{"formula": "Ca6AuN3", "sg": "P21/m", "xc": "r2SCAN", "resistivity–mean free path product along the worst axis [×10⁻¹⁶ Ω m²]": 935}
{"formula": "Sr2MgZn4Si3", "sg": "P-4m2", "xc": "r2SCAN", "resistivity–mean free path product along the worst axis [×10⁻¹⁶ Ω m²]": 136}
{"formula": "Ba6P3O", "sg": "Cmc21", "xc": "r2SCAN+rVV10", "resistivity–mean free path product along the worst axis [×10⁻¹⁶ Ω m²]": 253, "spin polarization of the current [%]": 25}
{"formula": "Y3Ir2Au", "sg": "P4/mmm", "xc": "r2SCAN", "resistivity–mean free path product along the worst axis [×10⁻¹⁶ Ω m²]": 15.7}